DFT results

rSCAN gives AgAl₃ (space group No. 194) a D(E) averaged from about 0.2 eV below to about 0.2 eV above EF of 0.409 states/eV per atom.
optB88-vdW gives C7H6FN3O4S2 (space group P1) (+1.2% biaxial strain in the (001) plane) (remark: doubtful) a mh* (harmonic average over directions) of 6.771 m₀.
SevenNet-0 (machine-learned potential) predicts that Rh₅Pt (space group No. 123) has a formation energy per atom of 0.0 eV per atom.
PBEsol+SOC gives Sr₂RuAlO₆ (space group No. 225) (+2% biaxial strain in the (001) plane) (remark: not the ground state) a D(E) averaged from about 0.2 eV below to about 0.2 eV above EF of 0.288 states/eV per atom, a largest local magnetic moment (spin contribution) of 1.599 μ_B and a maximum absolute m_orb over all atomic sites of 0.038 μ_B.
MS2 predicts that YScInN₃ (space group No. 44) (-0.75% uniaxial strain along [001]) has a theoretical bandgap energy of 1.5 eV.
SOGGA11 gives Hg2Cd3Se4Te (space group Imm2) (+2% biaxial strain in the (100) plane) an atomic volume of 34 Å^3/atom.
r2SCAN+D3(BJ) predicts that Si₈H₁₉AlCl₂N₂ (space group No. 4) has an atomic volume of 14 Å^3/atom.
vdW-DF-cx gives Sc₂HfPd (space group No. 123) a D(E) averaged from about 0.2 eV below to about 0.2 eV above EF of 1.139 states/eV per atom, an avg. Fermi velocity vF of 2.938 10⁵ m/s, a Voigt–Reuss–Hill shear modulus of 47.79 GPa, a Young's modulus (Voigt–Reuss–Hill average) of 123.5 GPa, an elastic constant C11 of 170.1 GPa and an elastic constant C12 of 62.46 GPa.
r2SCAN gives LiBi₄Nb₃O₁₄ (space group No. 15) (+1.5% shear strain between [001] and [010]) a mh* (harmonic average over directions) of 1.287 m₀, an E(ε) − E(0) of 0.521 meV per atom and a shearing stress of 0.805 GPa.
LDA gives Li₂CN₂ (space group No. 139) (+0.5% biaxial strain in the (001) plane) a lowest zone-center optical phonon frequency (negative if imaginary) of 294.5 cm⁻¹, a mean electronic dielectric constant ε∞ of 2.826, a static refractive index n(0) averaged over directions of 1.681 and an extraordinary minus ordinary refractive index of 0.460.
HSE06 predicts that V₂CrCu (space group No. 123) (remark: without LO-TO splitting) has a top zone-centre optical mode of 343 cm⁻¹.
r2SCAN gives Nb2Co3 (space group I4/mmm) (remark: doubtful: a missing or small moment may come from starting with too little spin, or none) an atomic volume of 13 Å^3/atom.
r2SCAN gives Ti3WO8 (space group Immm) a magnetization M of 0.2 μB/atom.
LDA gives MnRuSe2 (space group P-4m2) an atomic orbital magnetic moment (most magnetic element) of 0.044 μ_B.
SCAN predicts that NbAg₂ (space group No. 191) (+2.25% shear strain between [0001] and [1-100]) has a D(E) averaged from about 0.2 eV below to about 0.2 eV above EF of 0.274 states/eV per atom and an avg. Fermi velocity vF of 5.379 10⁵ m/s.
r2SCAN predicts that BaCaZnS₃ (space group No. 63) has an atomic volume of 25 Å^3/atom.